Copper at an interstitial site in sapphire (aluminium oxide) (charge +2, spin 1/2, about Ci symmetry, nucleus: Al with 6 O at 1.82 to 2.07 Å, 3.7 Å from the atom with the most spin, mean of 4 alike) was studied in DD-PBE0 on HSE06 geometries, where its ²⁷Al CQ equals 3.18 MHz and its atomic spin population (Voronoi partitioning) equals 0.002 electrons. The aluminum vacancy in aluminum nitride (charge -2, spin 1/2, about Cs symmetry, nucleus: Al with 4 N at 1.87 to 1.90 Å, 1.87 Å from the atom with the most spin, mean of 2 alike) was studied in r²SCAN on HSE06 geometries, where its ²⁷Al CQ equals 3.69 MHz and its atomic spin population (Voronoi partitioning) equals -0.002 electrons.